At the PBE level, ordered Mg₁.₅Cd₀.₅H₃F (Amm2, no. 38) (remark: doubtful: it includes the strain energy of another functional's geometry) shows an excess enthalpy over a mechanical mixture of Cmmm Mg₃CdF₈ and Cmmm Mg₃CdH₈ of -9.993 meV per atom.